Simulation summary

We ran DFT (r2SCAN) on Y$_{5}$Mg$_{4}$Al (#123) and found that its ħω_p (intraband, unscreened) is 2.77 eV, its minimum principal-axis bare plasma energy ħω_p,min is 2.37 eV, its energy of the lowest-lying plasmon is 11.91 eV, its Q$_{LSP}$ (−ε′/ε″) at 633 nm is 0.12, its solar absorptance of an opaque sample is 44 % and its T$_{lum}$ (film thickness 10 nm) is 27 %.
We ran DFT (r2SCAN) on Zr$_{2}$RuPdBi$_{2}$ (#122) and found that its per-atom electron population of the occupied Bi(6s) states is 1.6, its occupied Bi 6s band center relative to the valence band maximum is -11.41 eV, its per-atom electron population of the occupied Bi(6p) states is 3.6 and its occupied Bi 6p band center relative to the valence band maximum is -3.16 eV.